DFT results

| compound | space group | case | theory | remark | result | lab value |
|---|---|---|---|---|---|---|
| ordered Sn0.5Si0.5O2 (010) surface | Cmmm | 6.4 Å thick | PBE0@PBE | - | IP 9.22 eV | - |
| Pd-Ni compound PdNi5 | C2/m | - | EAM (force field) | - | compression modulus 169 GPa | - |
| ordered Mg0.5Zn0.5O | C2/m | gold incorporated on the zinc sublattice (Au(Zn)) (site 2 of 2), 1/6 substitution | DFT (r2SCAN) | - | total magnetic moment per cell 1 μB; largest single-site spin moment (m_max) 0.467 μB | - |
| niobium carbide | F-43m | gallium incorporated on the niobium sublattice (Ga(Nb)), 1/16 substitution | TPSS | doubtful: it includes the strain energy of another functional's geometry | energy of substitution 1.74 eV | - |
| MoCrC2 | P-3m1 | (10-10) surface, 7.3 Å film | PBE+D2 | doubtful | near-Fermi-level density of states (DOS, window half-width ≈ 0.2 eV) 0.523 states/eV per atom | - |
| germanium diselenide (110) surface | I-42d | 15.0 Å thick | DFT-PBE | - | E_vac − E_CBM 4.72 eV | - |
| TiTaWN3 | P3m1 | O substituting for N (next to 3 Ta and 3 W), 1 in 12 | DFT (r2SCAN) | - | near-Fermi-level density of states (DOS, window half-width ≈ 0.4 eV) 0.235 states/eV per atom | - |
| Ti2ZrCN2 | P3m1 | - | DFT-PBEsol | - | near-Fermi-level density of states (DOS, window half-width ≈ 0.4 eV) 0.352 states/eV per atom | - |
| SnGeHf2O8 | Cmm2 | - | DFT-PBE | - | length of lattice vector a 6.735 Å; lattice parameter b 6.744 Å; c-axis lattice parameter 6.341 Å | - |
| indium gallium aluminum arsenide (InGa2Al2As5) | R3m | (11-20) surface plane, 6.1 Å thick | PET-OMat-S (machine-learned potential) | - | surface formation energy 0.59 J/m2 | - |
| gamma-gallium selenide | - | mercury incorporated on the gallium sublattice (Hg(Ga)) (site 2 of 2), 1/14 substitution | DFT (LDA) | doubtful: it includes the strain energy of another functional's geometry | energy of substitution 1.15 eV | - |
| lanthanum ditelluride (100) surface | Pma2 | 6.8 Å thick | MS2 | - | vacuum work function 4.07 eV | - |
| IrPtGeSi (010) surface | Pmc2_1 | 12.2 Å thick | DFT-PBEsol | - | average nearest-neighbor distance 2.411 Å; slab thickness d between the centres of the outermost atoms 10.88 Å; closest atom–atom distance 2.308 Å | - |
| face-centered cubic ruthenium (001) surface | - | 9.5 Å thick | DFT-PBE | - | near-Fermi-level density of states (DOS, window half-width ≈ 0.2 eV) 1.544 states/eV per atom | - |
| wurtzite BeO | P63mc | (11-20) surface, 10.8 Å film | PBE0@PBE | - | computed min. direct gap 8.366 eV | bulk BeO (P63mc): band gap = 10.6 eV |
| L12 NbRu3 (111) surface | - | 11.2 Å thick | DFT-PBE | - | average nearest-neighbor distance 2.667 Å; slab thickness d between the centres of the outermost atoms 8.850 Å; closest atom–atom distance 2.621 Å | - |